{"formula": "GaBP₂", "sg": "P4̄m2", "case": "neutral H interstitial, 32-atom supercell", "xc": "LDA", "net magnetic moment of the simulation cell (spin only) [Bohr magnetons]": 0.926, "max. atomic spin moment m_s [Bohr magnetons]": 0.186}
{"formula": "HCoO2", "sg": "R-3m", "case": "neutral H vacancy, 64-atom cell", "xc": "r2SCAN+rVV10", "net magnetic moment of the simulation cell (spin only) [Bohr magnetons]": 1}
{"formula": "Cu₃VSe₄", "sg": "P4̄3m", "case": "Ni-on-Cu substitution, 1-in-12 replacement", "xc": "LDA", "remark": "doubtful", "net magnetic moment of the simulation cell (spin only) [Bohr magnetons]": 0.000, "max. atomic spin moment m_s [Bohr magnetons]": 0.000}
{"formula": "KNa₂ScI₆", "sg": "R3", "case": "neutral Na vacancy (site 1 of 2), 30-atom supercell", "xc": "r2SCAN+D3(BJ)", "net magnetic moment of the simulation cell (spin only) [Bohr magnetons]": 1, "max. atomic spin moment m_s [Bohr magnetons]": 0.171}
{"formula": "perovskite CaTiO₃", "sg": "Pnma", "case": "Bi-on-Ca substitution, 12.5% Bi doping", "xc": "r2SCAN+rVV10", "remark": "doubtful", "net magnetic moment of the simulation cell (spin only) [Bohr magnetons]": 0.420, "max. atomic spin moment m_s [Bohr magnetons]": 0.051}
{"formula": "ThTa₂O₇", "sg": "C2/m", "case": "N-on-O substitution (site 1 of 7), 1-in-28 replacement", "xc": "PBEsol", "net magnetic moment of the simulation cell (spin only) [Bohr magnetons]": 1, "max. atomic spin moment m_s [Bohr magnetons]": 0.558}
{"formula": "Ti3FeAl3Si2", "sg": "P31m", "case": "neutral Fe-on-Ti antisite, 27-atom cell", "xc": "AM05", "remark": "doubtful", "net magnetic moment of the simulation cell (spin only) [Bohr magnetons]": 1.632}
{"formula": "LaYTiO₅", "sg": "P1", "case": "neutral Ti vacancy, 32-atom supercell", "xc": "r2SCAN", "net magnetic moment of the simulation cell (spin only) [Bohr magnetons]": 4, "max. atomic spin moment m_s [Bohr magnetons]": 1.162}